Simulation summary

1. Sr-terminated SrHfO3(101) covered by CuZn(110): r2SCAN+rVV10 (remark: this method failed a lab check: a work of adhesion's change between two substrates) work of separation 1.22 J/m², work of adhesion (at most twice the metal's surface energy) 1.22 J/m², contact angle 104 degrees
2. Fm-3m Ar(110) deposited on P2_1/c La2Si2O7(001), lattice match 2: r2SCAN+rVV10 work of separation 0.166 J/m², shortest distance across 3.24 Å, interface dipole -0.248 eV